r²SCAN+U, with HSE06's ε∞ run on triclinic nickel metavanadate finished: highest vibration at Γ, with the longitudinal shift = 1038 cm⁻¹, static birefringence = 1.07
r²SCAN's bands fitted to HSE06's (with spin-orbit coupling) run on GeSiO4 [P3121], temperature: 600, bands: hse06, carriers: electrons, doping: 19 finished: band gap of the bands used, in HSE06 with spin-orbit coupling = 6.45 eV
r²SCAN+rVV10 run on NaSrHg [I4/mmm] finished: energy of formation = -0.35 eV per atom
a learned potential, harmonic, on a structure that the potential relaxed and DFT didn't run on Fe3O4 [Cmcm] finished: lowest optical phonon at Γ (negative if imaginary) by a learned potential = -24 cm⁻¹, highest phonon at Γ without the LO shift by a learned potential = 596 cm⁻¹, lowest phonon among the waves that double the cell (negative if imaginary) by a learned potential = 32 cm⁻¹, top of the phonon spectrum by a learned potential = 612 cm⁻¹ [expt.: Fe3O4 (inverse spinel, Fd-3m): highest zone-centre phonon 668 cm⁻¹ (A1g Raman mode, Raman spectroscopy)]
ensemble Monte Carlo (on r²SCAN's valleys corrected by HSE06) run on AgIn2AsS2 [Cm], bands: hse06, direction: fastest, kelvin: 300, field: 100, length: 50 finished: maximum drift velocity of electrons = 2.22 10⁷ cm/s, field at which electrons reach 90% of their maximum velocity = 13 kV/cm, field at the electrons' peak velocity = 18 kV/cm, fall of the electrons' velocity between the field of its maximum and twice that field = 28 %, mean velocity of electrons over their first 50 nm at 100 kV/cm = 4.27 10⁷ cm/s, electron mobility along the field by Monte Carlo = 2400 cm²/(V s)
r²SCAN run on MgGa2SiN4 [I-42m] finished: lattice thermal conductivity in r2SCAN at 300 K in the best direction = 88.99 W/(m K)
HSE06 run on CsPd2O3 [R-3m] finished: volume = 18.6 Å³ per atom
time-dependent r²SCAN run on Na3RuH7 [P42/mnm] finished: main peak of electron energy loss by TDDFT = 15.4 eV
PBEsol run on LaMg2Bi2 [P-3m1], (0001) facet finished: work function = 3.17 eV
r²SCAN run on YMgNi4 [F-43m] (remark: the magnetic order is undecided) finished: net moment = 0.08 μB per atom
r²SCAN run on Lu2Ir3Si5 [Ibam] finished: bulk modulus = 181 GPa
r²SCAN+rVV10 run on Cs2BiHgI6 [Fm-3m] finished: volume = 45.6 Å³ per atom
r²SCAN+DMFT at 600 K with no U on the anions run on ScTi9N9 [P-1] finished: weight of the conductivity under 0.5 eV by DMFT, as a share of the bands' = 100 %, daylight transmittance of a metal's 10 nm film by DMFT = 43 %, solar absorptance of a flat surface by DMFT = 34.9 %, absorption coefficient at 5000 nm by DMFT = 35.0 per μm, reflectance at 5000 nm by DMFT = 88 %, paramagnet's gap in DMFT's optics = 0.0 eV
HSE06 run on KScGe2O6 [C2/c] finished: energy of formation = -2.31 eV per atom
r²SCAN+rVV10 run on Al2BiAs [P-4m2], (112) facet finished: ionization potential = 4.87 eV
TASK run on Ba2NbN3 [C2/c] finished: calculated excess of the least direct gap over the band gap in TASK = 0.02 eV
HSE06 run on BaZnO2 [P3121] finished: calculated band gap = 3.94 eV
r²SCAN, from the Fermi surface run on K2SnBi [Pbcm] finished: mean plasma frequency = 2.14 eV
r²SCAN run on BaInGeF [P3m1], (10-13) surface (remark: may be polar) finished: surface energy = 0.56 J/m²
r²SCAN run on AgCd2InS4 [Cm], (010) facet finished: surface energy = 0.41 J/m²
r²SCAN+U run on YCrO3 [Pnma] (remark: without scattering by spins) finished: lattice thermal conductivity along a at 300 K by the Boltzmann equation in r2SCAN+U = 9.56 W/(m K), lattice thermal conductivity along b at 300 K by the Boltzmann equation in r2SCAN+U = 9.49 W/(m K), lattice thermal conductivity along c at 300 K by the Boltzmann equation in r2SCAN+U = 9.69 W/(m K), lattice thermal conductivity in its best direction at 300 K by the Boltzmann equation in r2SCAN+U = 9.69 W/(m K), mean lattice thermal conductivity with one isotope of each element at 300 K by the Boltzmann equation in r2SCAN+U = 9.61 W/(m K)
HSE06 run on CuCo4GaSe8 [F-43m] finished: calculated least direct gap = 1.50 eV
r²SCAN run on CaCu5-type ThFe5 finished: net moment = 1.93 μB per atom
isotropic Eliashberg theory in r²SCAN run on Y3Pd20P6 [Fm-3m] finished: superconducting temperature by isotropic Eliashberg theory = 1.0 K
G0W0@r²SCAN run on aluminum nitride finished: calculated least direct gap by G0W0 with spin-orbit coupling = 6.41 eV, calculated excess of the least direct gap over the band gap by G0W0 with spin-orbit coupling = 0.00 eV
DD-r²SCANH with spin-orbit coupling run on Ga3SiCN3 [Pm] finished: excess of the least direct gap over the band gap by DD-r2SCANH = 0.00 eV
r²SCAN run on HfVMo [Imma] finished: shear modulus = 53 GPa, Young's modulus = 146 GPa
r²SCAN run on CaGe4O9 [C2] finished: density = 4.63 g/cm³, energy above competing phases = 35 meV/atom, cohesive energy = 5.10 eV/atom [expt.: CaGe4O9 (hexagonal): density 4.61 g/cm³]
r²SCAN run on monoclinic lithium stannate, (001) facet finished: surface energy = 0.86 J/m²
r²SCAN run on BaCu3Ga2 [Cmmm] finished: density = 7.12 g/cm³, energy above competing phases = 136 meV/atom, cohesive energy = 3.38 eV/atom, states at Fermi level = 0.44 per eV per atom
r²SCAN's bands fitted to HSE06's (with spin-orbit coupling) run on monoclinic lanthanum vanadate, temperature: 900, bands: hse06, carriers: electrons, doping: 19 finished: band gap of the bands used, in HSE06 with spin-orbit coupling = 5.15 eV
r²SCAN run on ZnTiNb2O8 [C2/c] finished: shear modulus = 70.8 GPa, Young's modulus = 188 GPa